Simulation summary

When SbS3F5 [P1] is calculated with r2SCAN+D4, the formation energy is -1.6 eV/atom.